{"compound": "alpha-Al2O3", "space_group": "R-3c", "system": "(Mg_Al + F_O) complex, ground-state configuration in each charge state", "method": "HSE06", "remark": "the pair may not be bound; not checked against measurements", "change in defect formation energy at -1.5% volumetric strain under hydrostatic deformation, charge state -2, Fermi level at the VBM [meV]": 270, "change in defect formation energy at +1.5% volumetric strain under hydrostatic deformation, charge state -2, Fermi level at the VBM [meV]": -275, "formation energy at -2% (001) biaxial strain relative to the unstrained crystal, charge state -2, Fermi level at the valence band maximum [meV]": 452, "strain-induced shift in formation energy for the lowest-energy defect orientation, uniaxial stress along [100], -1% strain, q = -2, E_F = E_VBM [meV]": 63, "strain-induced shift in formation energy for the lowest-energy defect orientation, uniaxial stress along [100], +1% strain, q = -2, E_F = E_VBM [meV]": -198}
{"compound": "gas-phase dissociative ionization e⁻ + InMe(OH) → In(OH)⁺ + CH3 + 2 e⁻", "method": "ωB97M-V//ωB97X-D3(BJ)", "remark": "not checked against measurements", "thermochemical onset at 0 K [eV]": 9.76}
{"compound": "Sc-doped layered hexagonal GaN (33.3% of cation sites, layers held flat)", "system": "wz (0001) in-plane lattice, ε_∥ = +3%, 1 SQS, Ga32Sc16N48", "method": "r2SCAN", "remark": "not checked against measurements", "unit-cell parameter a [angstrom]": 3.404, "unit-cell dimension along the c axis [angstrom]": 4.654}
{"compound": "gaseous IrF3(NH2)⁻", "system": "triplet, anion of: amidotrifluoroiridium", "method": "ωB97X-D3(BJ)", "zero point energy (ZPE) [eV]": 0.848, "lowest normal-mode frequency (harmonic) [cm⁻¹]": 110, "harmonic wavenumber of the highest-frequency mode [cm⁻¹]": 3675}
{"compound": "gas-phase dissociative ionization e⁻ + YH(OEt)2 → YH(OEt) + OEt⁺ (rearranged) + 2 e⁻", "method": "ωB97M-V//ωB97X-D3(BJ)", "remark": "not checked against measurements", "thermochemical onset at 0 K [eV]": 11.20}
{"compound": "180° DW parallel to (11-20) in R3c LiTaO3", "system": "ferroelectric Y wall, ε_11 = ε_22 = -1% (3 ∥ polar axis)", "method": "HSE06 on r²SCAN+rVV10 geometries", "remark": "not checked against measurements", "calculated energy gap (of a single domain, on the supercell's k-mesh) [eV]": 5.49, "calculated energy gap (with the walls, on the supercell's k-mesh) [eV]": 5.13, "valence band edge relative to the single-domain value [eV]": 0.06, "conduction band edge relative to a single domain's [eV]": -0.30}
{"compound": "180° domain boundary on (10-10) in wurtzite Al0.750Mg0.167Ta0.083N", "system": "inversion domain boundary of zigzag IDB* type, one randomly generated alloy arrangement with 216 sites", "method": "HSE06 on r²SCAN+rVV10 geometries", "remark": "not checked against measurements", "domain wall energy [mJ/m²]": 178, "average activation energy per unit wall area for moving a flat domain wall by one step [mJ/m²]": 323}
{"compound": "the gas-phase dissociative electron attachment e⁻ + Zr(NH2)3 → Zr(NH2)2⁻ + NH2", "method": "CCSD(T)//ωB97X-D3(BJ)", "remark": "not checked against measurements", "thermochemical onset at 0 K [eV]": 3.90}
{"compound": "HfO2 (Pca2₁) doped with Te at 12.5% of the cation sublattice", "system": "fully relaxed, single Hf28Te4O64 SQS", "method": "r²SCAN+rVV10", "remark": "not checked against measurements", "Hill-averaged bulk modulus [GPa]": 211, "polycrystalline shear modulus in the Hill approximation [GPa]": 109}
{"compound": "gaseous Se(OH)(OMe)", "system": "name: hydroxo(methoxo)selenium", "method": "CCSD(T)//ωB97X-D3(BJ)", "remark": "not checked against measurements", "VIE [eV]": 8.94, "adiabatic ionization potential [eV]": 8.51, "adiabatic electron affinity [eV]": 0.67, "vertical detachment energy (VDE) of the anion [eV]": 2.59}
{"compound": "O(2×1)/Mo(110) with threefold-hollow adsorption at θ_O = 0.5", "system": "C atom (in C2H5; bonded to 2 H and C, and to 2 Mo of the surface) of reacted AlEt3 (split into C4H10Al (on O) and C2H5 (on Mo)), adsorbed at a surface density of 0.89 × 10¹⁴ per cm²", "method": "PBEsol ΔSCF on r²SCAN+rVV10 geometries", "remark": "not checked against measurements; other products may be lower", "core-level C 1s binding-energy shift (relative to C bonded to 2 H, C and Al in gaseous AlEt3, after adding the adsorbate-free surface's work function) [eV]": -0.61}
{"compound": "Ga-doped layered hexagonal Al0.75Sc0.25N (8.33% of cation sites, layers held flat)", "system": "wz (0001) in-plane lattice, ε_∥ = -1%, 1 SQS, Al32Sc12Ga4N48", "method": "r²SCAN+rVV10", "effective coordination of Al atoms": 3.3, "mean interatomic distance from Al to its bonded neighbors [angstrom]": 1.818, "effective coordination of Ga atoms": 3.2, "mean interatomic distance from Ga to its bonded neighbors [angstrom]": 1.837, "effective coordination of Sc atoms": 4.1, "mean interatomic distance from Sc to its bonded neighbors [angstrom]": 2.018}
{"compound": "the first transition state in the aqueous cleavage of the B-O bond of B(OH)2-OPO(OH)2 (a cluster model of borophosphosilicate glass) by OH⁻", "system": "3 further explicit waters, etchant at 1 mol/L, associative path; at this point: B-O forms", "method": "B3LYP-D4/C-PCM", "length of the B–O bond to the leaving group [angstrom]": 1.435, "magnitude of the unstable-mode frequency [cm⁻¹]": 220, "bond-forming B–O distance [angstrom]": 1.983, "∠(forming bond, bond to LG) [°]": 99}
{"compound": "MoONCl* dissociation to MoON* and Cl* on the Mo/N termination of β-Mo2N(001)", "method": "harmonic transition-state theory on r²SCAN+rVV10//rev-vdW-DF2", "remark": "the same calculation in rev-vdW-DF2 missed its lab check on barriers", "base-10 logarithm of the forward reaction rate constant in s⁻¹ at 200 °C": 6.3, "base-10 logarithm of the forward reaction rate constant in s⁻¹ at 300 °C": 7.4, "base-10 logarithm of the forward reaction rate constant in s⁻¹ at 400 °C": 8.2, "log10 of the reverse rate constant in s⁻¹ at 300 °C, per site at unit coverages": 10.5}
{"compound": "the reaction CH3CH2C(C)O* + O* → CH3CHC(C)O* + OH* on Ru(10-15)", "method": "harmonic transition-state theory on r²SCAN+rVV10//rev-vdW-DF2", "remark": "the same calculation in rev-vdW-DF2 missed its lab check on barriers", "log10 of the forward rate constant in s⁻¹ at 200 °C, per site at unit coverages": -1.7, "log10 of the forward rate constant in s⁻¹ at 300 °C, per site at unit coverages": 0.9, "log10 of the forward rate constant in s⁻¹ at 400 °C, per site at unit coverages": 2.7, "log10 of the reverse rate constant in s⁻¹ at 300 °C, per site at unit coverages": 1.0}
{"compound": "amorphous Al2O3 layer contacted on both sides by W(110)", "system": "O atom (bonded to 4 Al at 1.87 to 2.05 Å; 3.7 Å into the amorphous Al2O3 from the electrode's outer plane) in a stack", "method": "PBEsol ΔSCF on r²SCAN geometries", "remark": "atoms' shifts narrowly missed their lab check; one small model of the interface; the stack has a lower, rebuilt form; the oxide's binding energies are probably too high", "binding energy of the oxygen 1s core level from the Fermi energy, calibrated using one experimental line [eV]": 532.19}
{"compound": "the product complex of the gas-phase ligand exchange WO2Cl2 + Al(CH3)3 → WO2(CH3)Cl + Al(CH3)2Cl", "system": "singlet", "method": "PW6B95-D3(BJ)//ωB97X-D3(BJ)", "remark": "not checked against measurements", "enthalpy relative to the separated reactants at 298 K [kJ/mol]": -163.5}
{"compound": "an isolated pair of neutral C and Mo atoms", "system": "lowest electronic state found, head-on collision, by centre-of-mass energy", "method": "scalar-relativistic ωB97M-V", "remark": "not checked against measurements", "closest-approach distance at 1 eV [angstrom]": 1.279, "closest-approach distance at 3 eV [angstrom]": 1.239, "closest-approach distance at 10 eV [angstrom]": 1.144, "closest-approach distance at 30 eV [angstrom]": 1.003, "closest-approach distance at 100 eV [angstrom]": 0.807, "closest-approach distance at 300 eV [angstrom]": 0.605}
{"compound": "melt-quenched amorphous InGaZnO4 (quench rate 270 K/ps)", "system": "In atom (bonded to 5 O; 3.58 Å from the defect) at an O vacancy holding one H (charge -1; as H on metal; the missing O was bonded to 2 In and 1 Ga; nearest metals In at 1.8 Å, Ga at 2.1 Å, In at 2.4 Å, In at 3.5 Å and Ga at 3.5 Å)", "method": "LAK on r²SCAN geometries", "remark": "such values missed their lab check, which had only other elements; a learned potential made the glass; it may ionize in a larger cell; metals trap two of the electrons, and in HSE06 such forms are almost never as stable as charge +1", "¹¹⁵In C_Q [MHz]": 209}
{"compound": "H/Si(100)-(2×1) (1 ML, one H per dimer atom)", "system": "C atom (in C2H6Ga; bonded to 3 H and Ga; one of 2 alike) of reacted GaMe3 (split into C2H6Ga (on Si) and CH3 (on Si)), adsorbed at a surface density of 0.85 × 10¹⁴ per cm²", "method": "PBEsol ΔSCF on r²SCAN+rVV10 geometries", "remark": "not checked against measurements; other products may be lower", "C 1s core-electron binding energy shift (ΔCEBE) from C attached to 3 H and one Ga in gaseous Me3Ga [eV]": -1.04}
{"compound": "TiN(111)/orthorhombic Hf0.5Zr0.5O2/TiN(111) stack with 5.6 additional O atoms per nm²", "system": "interstitial H (2.6 Å into the electrode from the electrode's outer plane that the polarization points towards; nearest its centre are H at 0.0 Å, Ti at 1.7 Å and Ti at 1.7 Å) in a stack", "method": "PBEsol on r²SCAN geometries", "remark": "atoms' shifts narrowly missed their lab check; one small model of the interface; the oxide has a head-to-head domain wall", "initial-state Ti 2p binding energy shift due to the defect, for a single atom 2.2 Å from the defect centre [eV]": -0.02, "mean defect-induced chemical shift of the titanium 2p binding energy (initial state, 2 atoms at 3.2 Å from the defect centre) [eV]": -0.05, "initial-state Ti 2p binding energy shift due to the defect, for a single atom 3.3 Å from the defect centre [eV]": 0.00, "mean defect-induced chemical shift of the nitrogen 1s binding energy (initial state, 5 atoms at 3.4 Å from the defect centre) [eV]": 0.00}
{"compound": "gas-phase reaction W(CO)5(SMe2) → W(CO)5 + Me2S", "method": "PBE0-D3(BJ)", "R(W-S_LG) in the reactant, LG = leaving group [angstrom]": 2.540, "cumulative Wiberg-Mayer bond order of the leaving ligand to the remaining fragment": 0.38, "k_rel (relaxed force constant) of the bond undergoing dissociation [N/m]": 112, "net Bader charge on the leaving group in the reactant [e]": 0.10, "vertical electronic dissociation energy (unrelaxed fragments) [kJ/mol]": 171}
{"compound": "pristine (111) facet of Cu", "system": "ordered monolayer of C6H6O (R-OH → RO* + ½ H2, R = phenyl)", "method": "BEEF-vdW on rev-vdW-DF2 geometries", "remark": "not checked against measurements; a small difference, which magnifies errors", "reaction energy ΔE_r per molecule inserted into the monolayer (from 3.64 to 4.55 molecules/nm², negative if downhill) [eV]": -0.7, "reaction energy ΔE_r per molecule inserted into the monolayer (from 4.55 to 5.21 molecules/nm², negative if downhill) [eV]": 2.2}
{"compound": "β-Si3N4(0001) surface with OH and NH densities of 6.0 and 6.0 nm⁻², respectively", "system": "reaction O-[C4H12NSi]* + MoO2Cl2 → O-MoOCl2(O[C4H12NSi])* at a full inhibitor layer of bis(dimethylamino)dimethylsilane (bound by SiMe2(NMe2)2 + H* → SiC4H12N* + C2H7N; 2.0 per nm²), 10 Pa gas pressure, 1.50 nm² cell", "method": "transition-state theory on r²SCAN+rVV10", "remark": "not checked against measurements; from a constrained structure, not a true saddle; the slab has a lower form; with estimated vibrations", "lg(A/s⁻¹) for the forward reaction of the adsorbed reactant, T = 400 °C": 13.2, "log10[k(400 °C)/s⁻¹] for the adsorbed precursor state reacting": -5.5}
{"compound": "vapor-phase reaction of Ir(acac)(CO)2 with Si2H6 to form the oxidative-addition product Ir(SiH3)2(acac)(CO)2", "system": "acac: acetylacetonate", "method": "ωB97X-D3(BJ)", "entropy change from separated reactants to the transition state on the singlet potential energy surface at 298 K and 1 bar [J/(mol K)]": -168.3, "zero-point vibrational energy contribution to the enthalpy of activation from separated reactants along the singlet path [kJ/mol]": 4.2}
{"compound": "bare W(110)", "system": "tris(dimethylamino)silane adsorbed on a full inhibitor layer of aniline (bound by aniline → C6H6N* + ½ H2; 2.0 per nm²), 1.48 nm² cell, gas at 10 Pa", "method": "transition-state theory on optB88-vdW//r²SCAN+rVV10", "remark": "not checked against measurements; its electronic state is in doubt; with estimated vibrations", "log₁₀ of the equilibrium fractional surface coverage of the undissociated molecule at 250 °C, reactions excluded": -4.7}
{"compound": "Rh_5 adsorbed on NH-for-N substituted TiN(111) (the next N layer fully replaced by NH)", "system": "lowest-energy structure found, unreacted with the surface", "method": "RPBE", "remark": "the same calculation in r2SCAN+rVV10 missed its lab check; rests on an intact structure that is metastable against reacting with the surface; an idealized termination", "cluster binding energy per atom vs. separated adatoms on the surface (positive = bound) [eV]": 1.13, "ΔE for detaching one adatom to infinite separation on the surface [eV]": 1.52, "energy per atom relative to the bulk metal [eV]": 2.19, "cluster binding energy per atom with respect to atoms in vacuum (> 0 if bound) [eV]": 2.80, "splitting energy into 3-atom + 2-atom adsorbed clusters [eV]": 3.49}
{"compound": "InGaZnO4 (R3m) doped with zirconium to 7.7×10²⁰ atoms/cm³ (6.25% of the zinc sites)", "system": "Ga and Zn ordered into separate layers, periodic impurities in the neutral charge state, lattice vectors from r2SCAN before doping, SOC off", "method": "r2SCAN", "remark": "not checked against measurements", "height of the Fermi level above the conduction band bottom for rigid-band doping of the pure crystal to the same free-electron density [eV]": 1.415, "Fermi-level density of states N(E_F) for the same number of electrons in rigid host bands [per eV per cm³]": 2.2e+21}
{"compound": "the aqueous oxidation of the Si-As bond of SiH2(OH)-AsH2 (a cluster model of arsenic-doped silicon) by peracetic acid", "system": "3 further explicit waters, etchant at 1 mol/L, multistep oxidation", "method": "LC-ωPBE-D3(BJ)/SMD//B3LYP-D4", "remark": "this method missed its lab check; B3LYP-D4 and ωB97M-V disagree, so the saddle may be misplaced", "largest free energy barrier at 25 °C measured from the reactants or any preceding minimum [kJ/mol]": 110.7, "per-bond log10 TST rate (rate in s⁻¹) for 1 M etchant at T = 25 °C": -6.6}
{"compound": "TaC", "space_group": "Fm-3m", "system": "Cu_C", "method": "r2SCAN", "remark": "not checked against measurements", "defect formation energy of dissolved Cu, carbon chemical potential from diamond, Cu from its bulk [eV]": 3.39}
{"compound": "slab of Si0.5Ge0.5(100)-(2×1) with one Cl at each end of every surface dimer", "system": "recoil ejection of Cl from the surface, outermost Cl atom with 1 Cl-Ge bond to the surface, 4.012 eV recoil along the outward surface normal, 1.22 nm² cell, 0 K, single trajectory", "method": "r²SCAN molecular dynamics", "magnetization integrated over the atomic spheres of the Cl at 13.2 fs [μB]": 0.00, "magnetization integrated over the atomic spheres of the Cl at 25.19 fs [μB]": 0.00, "magnetization integrated over the atomic spheres of the Cl at 43.29 fs [μB]": 0.00, "magnetization integrated over the atomic spheres of the Cl at 66.33 fs [μB]": 0.45, "magnetization integrated over the atomic spheres of the Cl at 94.15 fs [μB]": 0.52}
{"compound": "wurtzite-structure AlN with 33.3% of its cation sites occupied by Y", "system": "(0001) epitaxial film, -1% biaxial strain, alloy modeled by one Al32Y16N48 SQS", "method": "r2SCAN", "remark": "the same calculation in HSE06 missed its lab check", "calculated energy gap (counting any defect levels) [eV]": 3.25}